EAM (force field) run on Mg-Ag-Cu compound MgAgCu2 (I4/mmm) finished: K_0 = 106 GPa